Computed values

According to PBEsol on HSE06 geometries, the Mg-Mg pair (Mg<sub>Al</sub>–Mg<sub>Al</sub>) in AlN (aluminum nitride) (charge -1, spin 1/2, about Cs symmetry, nucleus: Mg with 4 N at 1.99 to 2.14 Å, part of the defect, 2.14 Å from the atom with the most spin) has a ²⁵Mg nuclear quadrupole coupling constant of 13.2 MHz and a net spin within the atom's Voronoi cell of 0.018 electrons.
According to DD-PBE0 on HSE06 geometries, Mg on Si's site next to interstitial O in 4H-SiC (P63mc) (4H polytype, charge -1, spin 1/2, on the quasi-cubic site of Si, about Cs symmetry, nucleus: Mg with 1 O at 1.94 Å and 4 C at 2.05 to 2.34 Å, part of the defect, 2.34 Å from the atom with the most spin) has a ²⁵Mg nuclear quadrupole coupling constant of 18.7 MHz and a net spin within the atom's Voronoi cell of 0.020 electrons.
According to PBEsol on HSE06 geometries, the C-Mg pair (C<sub>B</sub>–Mg<sub>B</sub>) in cubic boron nitride (charge -1, spin 1/2, about C1 symmetry, nucleus: Mg with 4 N at 1.82 to 1.84 Å, part of the defect, 2.61 Å from the atom with the most spin) (remark: this charge is never the stable one) has a ²⁵Mg nuclear quadrupole coupling constant of -4.31 MHz and a net spin within the atom's Voronoi cell of 0.007 electrons.
At the PBEsol on HSE06 geometries level, the In-Mg pair (In<sub>Ga</sub>–Mg<sub>Ga</sub>) in beta-gallium(III) oxide (C2/m, No. 12) (charge +1, spin 1, on the Ga site with 6 O at a mean 2.00 Å and the Ga site with 6 O at a mean 2.00 Å, about C1 symmetry, nucleus: Mg with 6 O at 1.96 to 2.15 Å, part of the defect, 2.15 Å from the atom with the most spin) shows a ²⁵Mg nuclear quadrupole coupling constant of -7.08 MHz and a net spin within the atom's Voronoi cell of -0.006 electrons.